DFT-r2SCAN run on Lu₂Ni₁₂P₇ (lutetium nickel phosphide) (P-6) finished: cell parameter a = 8.952 Å, unit-cell edge length c = 3.624 Å
DFT (LDA) run on wurtzite Al₀.₆₇Sc₀.₃₃N containing 4.17 at.% yttrium relative to total cations, relaxed lattice parameters and positions (zero stress), one Al₃₀Sc₁₆Y₂N₄₈ SQS, no configurational averaging (remark: not checked against measurements) finished: a-axis lattice constant = 3.281 Å, unit-cell edge c = 4.914 Å
DFT-HSE06 run on wurtzite AlN co-doped with Zn (16.7% of cation sites) and V (8.33% of cation sites), relaxed lattice parameters and positions (zero stress), one Al₃₆Zn₈V₄N₄₈ SQS, no configurational averaging (remark: not checked against measurements) finished: a-axis lattice constant = 3.137 Å, unit-cell edge c = 5.023 Å
DFT-r2SCAN run on Mg-Pd compound Mg₃Pd (P6₃/mmc) finished: cell parameter a = 4.631 Å, unit-cell edge length c = 8.347 Å
DFT-PBEsol run on HfO₂:Ti (Pca2₁, Ti on 12.5% of cation sites), (111) film, biaxial strain ε = +2%, one quasi-random cation arrangement in a Hf₂₈Ti₄O₆₄ cell (remark: not checked against measurements) finished: a-axis lattice constant = 5.287 Å, unit-cell parameter b = 5.007 Å, unit-cell edge c = 5.044 Å
DFT-PBEsol run on wurtzite GaN containing 12.5 at.% boron relative to total cations, relaxed lattice parameters and positions (zero stress), one Ga₄₂B₆N₄₈ SQS, no configurational averaging (remark: not checked against measurements) finished: a-axis lattice constant = 3.103 Å, unit-cell edge c = 5.065 Å
DFT-PBEsol run on AlN in the flat-layer P6_3/mmc-type hexagonal structure (planarity imposed), with Mg on 25% and Ta on 12.5% of cation sites, relaxed lattice parameters and positions (zero stress), one Al₃₀Mg₁₂Ta₆N₄₈ SQS, no configurational averaging (remark: not checked against measurements) finished: a-axis lattice constant = 3.414 Å, unit-cell edge c = 4.224 Å
DFT-r2SCAN run on SrAu2Ga2 (P4/nmm) finished: cell parameter a = 4.503 Å, unit-cell edge length c = 10.535 Å
DFT-PBEsol run on wurtzite GaN with Zn on 4.17% of the cation sites and O on 4.17% of the anion sites, relaxed lattice parameters and positions (zero stress), one Ga₄₆Zn₂N₄₆O₂ SQS, no configurational averaging (remark: not checked against measurements) finished: a-axis lattice constant = 3.185 Å, unit-cell edge c = 5.189 Å
r2SCAN+rVV10 run on zinc blende Al0.67Sc0.33N with Si on 12.5% of the cation sites and compensating vacancies on 4.17% of the cation sites, stress-free, one quasi-random Al24Sc16Si6N48 cell (remark: not checked against measurements) finished: a-axis lattice constant = 4.512 Å
DFT (LDA) run on layered hexagonal (held flat) GaN with Li on 4.17% of the cation sites and Zr on 8.33% of the cation sites, stress-free, one quasi-random Ga42Zr4Li2N48 cell (remark: not checked against measurements) finished: a-axis lattice constant = 3.323 Å, unit-cell edge c = 4.639 Å
DFT (LDA) run on rocksalt (RS) AlN supercell with substitutional doping of 8.33 Ca per 100 cations and 8.33 O per 100 anions, relaxed lattice parameters and positions (zero stress), one Al₄₄Ca₄N₄₄O₄ SQS, no configurational averaging (remark: not checked against measurements) finished: a-axis lattice constant = 4.083 Å
DFT-PBEsol run on wurtzite Al₀.₇₅Sc₀.₂₅N co-doped with Mg (2.08% of cation sites) and Zr (2.08% of cation sites), relaxed lattice parameters and positions (zero stress), one Al₃₄Sc₁₂ZrMgN₄₈ SQS, no configurational averaging (remark: not checked against measurements) finished: a-axis lattice constant = 3.242 Å, unit-cell edge c = 5.000 Å
DFT-PBEsol run on wurtzite AlN co-doped with Ca (12.5% of cation sites) and Sn (12.5% of cation sites), relaxed lattice parameters and positions (zero stress), one Al₃₆Ca₆Sn₆N₄₈ SQS, no configurational averaging (remark: not checked against measurements) finished: a-axis lattice constant = 3.243 Å, unit-cell edge c = 5.153 Å
RPBE run on Au-Be compound Au₂Be (I4/mmm) finished: cell parameter a = 2.9398 Å, unit-cell edge length c = 10.4171 Å
r2SCAN+rVV10 run on KNbO₃ in its perovskite form, pseudomorphic (001) layer, equibiaxial strain -2%, crystal symmetry P4mm, pseudocubic axis convention a ≤ b (remark: not checked against measurements) finished: a-axis lattice constant = 3.927 Å, b lattice parameter = 3.927 Å, cell parameter along the c axis = 4.122 Å, formula-unit volume = 63.56 Å^3, average bond angle at anions shared by neighboring octahedra = 172.1 degrees
DFT-r2SCAN run on Nb₅Se₄ (niobium selenide) (I4/m) finished: cell parameter a = 9.938 Å, unit-cell edge length c = 3.454 Å; vs experimental value: a = 9.871, c = 3.453 Å (Ti5Te4 type)
DFT-r2SCAN run on lead-doped Hf₀.₅Zr₀.₅O₂ in the polar Pca2_1 phase, Pb on 6.25% of cation sites with compensating V_O on 3.12% of O sites, relaxed lattice parameters and positions (zero stress), one Hf₁₅Zr₁₅Pb₂O₆₂ SQS, no configurational averaging (remark: not checked against measurements) finished: a-axis lattice constant = 5.299 Å, unit-cell parameter b = 5.044 Å, unit-cell edge c = 5.115 Å
DFT (LDA) run on rutile TiO₂ with 2 Al_Ti and 1 V_O per 16-f.u. cell, most energetically favorable configuration examined, (001) film with +2% biaxial misfit strain, symmetry Cm, ideal rutile parent-cell axes a ≤ b (remark: not checked against measurements; the rutile cell can't hold a distortion that may lower it) finished: a-axis lattice constant = 4.627 Å, b lattice parameter = 4.627 Å, cell parameter along the c axis = 2.878 Å, formula-unit volume = 30.80 Å^3, greatest deviation of any interaxial angle from 90° = 1.1 degrees
DFT-r2SCAN run on wurtzite AlN co-doped with Zn (12.5% of cation sites) and Si (12.5% of cation sites), relaxed lattice parameters and positions (zero stress), one Al₃₆Zn₆Si₆N₄₈ SQS, no configurational averaging (remark: not checked against measurements) finished: a-axis lattice constant = 3.104 Å, unit-cell edge c = 5.001 Å
DFT (LDA) run on HfO₂:Ce (Pca2₁, Ce on 6.25% of cation sites), (111) film, biaxial strain ε = -3%, one quasi-random cation arrangement in a Hf₃₀Ce₂O₆₄ cell (remark: not checked against measurements) finished: a-axis lattice constant = 5.127 Å, unit-cell parameter b = 4.960 Å, unit-cell edge c = 4.991 Å
DFT-PBEsol run on SrHfO₃ in its perovskite form, pseudomorphic (001) layer, equibiaxial strain -2%, crystal symmetry P21/m, pseudocubic axis convention a ≤ b (remark: not checked against measurements) finished: a-axis lattice constant = 3.990 Å, b lattice parameter = 3.990 Å, cell parameter along the c axis = 4.133 Å, formula-unit volume = 65.80 Å^3, average bond angle at anions shared by neighboring octahedra = 155.5 degrees, greatest deviation of any interaxial angle from 90° = 0.2 degrees
DFT (LDA) run on aluminum-doped Hf₀.₅Zr₀.₅O₂ in the polar Pca2_1 phase, Al on 6.25% of cation sites with compensating V_O on 1.56% of O sites, (001) film, biaxial strain ε = 0%, one quasi-random cation arrangement in a Hf₁₅Zr₁₅Al₂O₆₃ cell (remark: not checked against measurements) finished: a-axis lattice constant = 5.179 Å, unit-cell parameter b = 4.977 Å, unit-cell edge c = 5.003 Å
DFT-r2SCAN run on gadolinium-doped ZrO₂ in the polar Pca2_1 phase, Gd on 6.25% of cation sites with compensating V_O on 1.56% of O sites, (111) film, biaxial strain ε = +2%, one quasi-random cation arrangement in a Zr₃₀Gd₂O₆₃ cell (remark: not checked against measurements) finished: a-axis lattice constant = 5.334 Å, unit-cell parameter b = 5.140 Å, unit-cell edge c = 5.174 Å
DFT-PBEsol run on SrTiO₃ (perovskite, 8 f.u. cell, 3 Ba in place of Sr), monoclinic Cm, one special quasirandom structure, stress-free, pseudocubic axes a ≤ b ≤ c (remark: not checked against measurements) finished: a-axis lattice constant = 3.927 Å, b lattice parameter = 3.930 Å, cell parameter along the c axis = 3.930 Å, formula-unit volume = 60.66 Å^3, average bond angle at anions shared by neighboring octahedra = 174.3 degrees, greatest deviation of any interaxial angle from 90° = 0.1 degrees
RPBE run on NiAs-type BiNi finished: cell parameter a = 4.2235 Å, unit-cell edge length c = 5.3052 Å; vs experimental value: a = 4.07, c = 5.34 Å (NiAs type, 55 at% Ni)
DFT-PBEsol run on HfO₂ (Pca2₁), film orientation (001), biaxial strain ε = -3% (remark: not checked against measurements) finished: a-axis lattice constant = 5.071 Å, unit-cell parameter b = 4.867 Å, unit-cell edge c = 5.149 Å
DFT-r2SCAN run on filled skutterudite LaOs4P12 (Im-3) finished: cell parameter a = 8.111 Å; vs experimental value: a = 8.084 Å (filled skutterudite)
DFT-PBEsol run on wurtzite Al₀.₇₅Sc₀.₂₅N containing 8.33 at.% yttrium relative to total cations, (0001) film, biaxial strain ε = 0%, one quasi-random cation arrangement in an Al₃₂Sc₁₂Y₄N₄₈ cell (remark: not checked against measurements) finished: a-axis lattice constant = 3.290 Å, unit-cell edge c = 5.014 Å
DFT (LDA) run on wurtzite GaN containing 29.2 at.% scandium relative to total cations, relaxed lattice parameters and positions (zero stress), one Ga₃₄Sc₁₄N₄₈ SQS, no configurational averaging finished: a-axis lattice constant = 3.253 Å, unit-cell edge c = 5.149 Å
DFT-r2SCAN run on zinc blende Ga₀.₇₅Sc₀.₂₅N with O on 6.25% of the anion sites and compensating vacancies on 2.08% of the cation sites, relaxed lattice parameters and positions (zero stress), one Ga₃₅Sc₁₂N₄₅O₃ SQS, no configurational averaging (remark: not checked against measurements) finished: a-axis lattice constant = 4.593 Å
DFT-r2SCAN run on random wurtzite Al0.833In0.167N alloy finished: lattice parameter (a) = 3.176 Å, lattice constant c = 5.112 Å, mean d(Al-N) = 1.904 Å, mean d(In-N) = 2.117 Å